Computed values

With r²SCAN, we obtain for Mg2TaN3 [Cmc21] an elastic constant C44 of 74.3 GPa, an elastic constant C55 of 73.0 GPa and an elastic constant C66 of 56.3 GPa.
Calculations on Zr4Ta2C5 [C2/m] with r²SCAN yield an elastic constant C44 of 166 GPa, an elastic constant C55 of 173 GPa, an elastic constant C66 of 149 GPa, an elastic constant C15 of -18.4 GPa, an elastic constant C25 of 26.0 GPa and an elastic constant C35 of 10.2 GPa.
Calculations on Mg5Pd4Zn4 [I4/m] with r²SCAN yield an elastic constant C11 of 108 GPa, an elastic constant C12 of 73.0 GPa, an elastic constant C13 of 80.0 GPa, an elastic constant C33 of 92.0 GPa, an elastic constant C44 of 41.8 GPa and an elastic constant C66 of 28.8 GPa.
With r2SCAN+rVV10, we obtain for C20H32Cl9In3P4 [P1] an elastic constant C11 of 18.6 GPa, an elastic constant C12 of 5.9 GPa, an elastic constant C13 of 7.5 GPa, an elastic constant C22 of 22.9 GPa, an elastic constant C23 of 6.2 GPa and an elastic constant C33 of 14.1 GPa.
Calculations on Zr2Ni9Al [P4/mmm] with r²SCAN yield an elastic constant C11 of 276 GPa, an elastic constant C12 of 146 GPa, an elastic constant C13 of 153 GPa, an elastic constant C33 of 268 GPa, an elastic constant C44 of 119 GPa and an elastic constant C66 of 109 GPa.
Calculations on Mn2CoPd9 [P4/mmm] with r²SCAN yield an elastic constant C11 of 210 GPa, an elastic constant C12 of 150 GPa, an elastic constant C13 of 143 GPa, an elastic constant C33 of 214 GPa, an elastic constant C44 of 84.8 GPa and an elastic constant C66 of 92.4 GPa.
Calculations on Cu3(PO4)F3 [R3] with r²SCAN yield an elastic constant C15 of -1.9 GPa.
Calculations on La2MnSi2 [C2/m] with r²SCAN yield an elastic constant C44 of 54.5 GPa, an elastic constant C55 of 37.3 GPa, an elastic constant C66 of 56.7 GPa, an elastic constant C15 of -10.3 GPa, an elastic constant C25 of 2.2 GPa and an elastic constant C35 of 0.9 GPa.
Calculations on K3TcO2(CN)4 [P-1] with r²SCAN yield an elastic constant C24 of -5.8 GPa, an elastic constant C25 of 4.4 GPa, an elastic constant C26 of 3.9 GPa, an elastic constant C34 of -4.3 GPa, an elastic constant C35 of 1.2 GPa and an elastic constant C36 of 0.1 GPa.
With r²SCAN, we obtain for TbCd3 [Cmcm] an elastic constant C44 of 28.3 GPa, an elastic constant C55 of 42.7 GPa and an elastic constant C66 of 24.8 GPa.
With r2SCAN+rVV10, we obtain for CH6N6O5 [P-1] an elastic constant C24 of 5.0 GPa, an elastic constant C25 of 1.7 GPa, an elastic constant C26 of 2.1 GPa, an elastic constant C34 of -0.2 GPa, an elastic constant C35 of -0.7 GPa and an elastic constant C36 of -2.7 GPa.
With r2SCAN+rVV10, we obtain for AsTeS2 [P1] an elastic constant C24 of -1.9 GPa, an elastic constant C25 of 1.0 GPa, an elastic constant C26 of -0.3 GPa, an elastic constant C34 of 1.0 GPa, an elastic constant C35 of -1.4 GPa and an elastic constant C36 of -0.6 GPa.
Calculations on Cs2(H3PO4)(SeO4) [P21/c] with r²SCAN yield an elastic constant C46 of 2.8 GPa.
With r²SCAN, we obtain for SrNiCu2 [R3m] an elastic constant C11 of 164 GPa, an elastic constant C12 of 59.2 GPa, an elastic constant C13 of 22.5 GPa, an elastic constant C33 of 107 GPa, an elastic constant C44 of 12.3 GPa and an elastic constant C14 of 4.9 GPa.
Calculations on CuIn2Se4 [I-4] with r2SCAN+rVV10 yield an elastic constant C16 of -0.6 GPa.
With r²SCAN, we obtain for Pt8Ag [P-31m] an elastic constant C11 of 353 GPa, an elastic constant C12 of 202 GPa, an elastic constant C13 of 196 GPa, an elastic constant C33 of 357 GPa, an elastic constant C44 of 55.3 GPa and an elastic constant C15 of 17.9 GPa.
With r²SCAN, we obtain for YMgGa3 [Cmcm] an elastic constant C44 of 52.1 GPa, an elastic constant C55 of 45.4 GPa and an elastic constant C66 of 31.2 GPa.
With r2SCAN+rVV10, we obtain for C10H8O3 [P-1] an elastic constant C44 of 8.7 GPa, an elastic constant C55 of 5.0 GPa, an elastic constant C66 of 7.0 GPa, an elastic constant C14 of 0.2 GPa, an elastic constant C15 of 1.6 GPa and an elastic constant C16 of -1.4 GPa.
With r2SCAN+rVV10, we obtain for NbCl4 [C2/m] an elastic constant C11 of 30.1 GPa, an elastic constant C12 of 7.8 GPa, an elastic constant C13 of 4.7 GPa, an elastic constant C22 of 95.1 GPa, an elastic constant C23 of 8.3 GPa and an elastic constant C33 of 31.2 GPa.
Calculations on CuPS4 [C2/c] with r2SCAN+rVV10 yield an elastic constant C44 of 5.7 GPa, an elastic constant C55 of 22.5 GPa, an elastic constant C66 of 3.0 GPa, an elastic constant C15 of 41.1 GPa, an elastic constant C25 of -0.5 GPa and an elastic constant C35 of 8.4 GPa.
Calculations on C4H11BBrF4N [P2_1/m] with r2SCAN+rVV10 yield an elastic constant C44 of 7.6 GPa, an elastic constant C55 of 7.4 GPa, an elastic constant C66 of 11.7 GPa, an elastic constant C15 of -1.5 GPa, an elastic constant C25 of 0.6 GPa and an elastic constant C35 of -0.6 GPa.
With r²SCAN, we obtain for Ti2O(PO4)2·2H2O [P-1] an elastic constant C11 of 124 GPa, an elastic constant C12 of 36.1 GPa, an elastic constant C13 of 33.1 GPa, an elastic constant C22 of 60.1 GPa, an elastic constant C23 of 54.8 GPa and an elastic constant C33 of 141 GPa.
With r²SCAN, we obtain for Y2Zn7Ga [P-4m2] an elastic constant C11 of 136 GPa, an elastic constant C12 of 51.1 GPa, an elastic constant C13 of 69.6 GPa, an elastic constant C33 of 126 GPa, an elastic constant C44 of 48.2 GPa and an elastic constant C66 of 41.0 GPa.
Calculations on Sr3Ir4Zn2 [C2/m] with r²SCAN yield an elastic constant C11 of 122 GPa, an elastic constant C12 of 36.8 GPa, an elastic constant C13 of 56.6 GPa, an elastic constant C22 of 195 GPa, an elastic constant C23 of 85.4 GPa and an elastic constant C33 of 173 GPa.